Crystal & Symmetry & Theory & Result \\
\hline
Al$_{2}$Re & No. 139 & r²SCAN & volumetric mass density 9.25 g/cm³; E$_{coh}$ 5.20 eV atom⁻¹; DOS at the Fermi level 0.447 per eV per atom \\
Co$_{4}$ThPr$_{2}$I & No. 187 & GGA-PBEsol & volumetric mass density 8.58 g/cm³; DOS at the Fermi level 0.80 per eV per atom \\
V$_{2}$InNa$_{3}$O$_{8}$ & No. 12 & r²SCAN & volumetric mass density 3.71 g/cm³; ΔE vs. competing phases -27 meV atom⁻¹; E$_{coh}$ 5.06 eV atom⁻¹ \\
PtPb4 & P4/nbm & r²SCAN & volumetric mass density 12.33 g/cm³; ΔE vs. competing phases -34 meV atom⁻¹; E$_{coh}$ 3.56 eV atom⁻¹; DOS at the Fermi level 0.47 per eV per atom \\